When unstrained HfO2 (monoclinic, P21/c) is measured, the highest zone-centre phonon is 774 cm⁻¹ (highest Raman-active mode, Raman spectroscopy).
Task: estimate the r2SCAN result for monoclinic HfO2 (space group P21/c) (+2% biaxial strain in the (010) plane) (remark: without LO-TO splitting).
Answer: highest-frequency Γ mode without LO–TO splitting 772 1/cm

Task: estimate the HSE06 result for ScInN2 (space group Pmmn) (-1% uniaxial strain along [001]).
Answer: calculated minimum direct band gap 3.240 eV

Q: What does PBEsol give for rhombohedral Zn$_{4}$CdSe$_{2}$Te$_{3}$ (space group R3m, rhombohedral) (under uniaxial strain of -1% in the [1$\bar{1}$00] direction) (remark: without LO-TO splitting)?
A: The highest-frequency Γ mode without LO–TO splitting is 224 1/cm.

Q: What does PET-MAD-S 1.6 (machine-learned potential) give for monoclinic Zn$_{6}$Te$_{5}$Se (space group Cm, monoclinic)?
A: The volume per atom is 28 Å3/atom.

When SiC (P63mc) is measured, the band gap is 2.86 eV (8H, indirect, exciton gap).
Task: estimate the HSE06 result for 8H-SiC.
Answer: calculated electronic band gap 2.7 eV

Task: estimate the r2SCAN result for trigonal Ca$_{2}$Ba$_{2}$O$_{2}$SeTe (space group P3m1, trigonal).
Answer: low-frequency dielectric constant 11

Task: estimate the PBEsol result for tetragonal Ir$_{2}$LiGe$_{2}$ (space group I4/mmm, tetragonal).
Answer: ΔE$_{f}$ -0.3 eV per atom

Task: estimate the DD-PBE0+SOC result for tetragonal Al$_{3}$In$_{2}$As$_{5}$ (space group I$\bar{4}$m2, tetragonal) (using the Ga$_{2}$Al$_{3}$As$_{5}$ cell parameters).
Answer: calculated electronic band gap 1.5 eV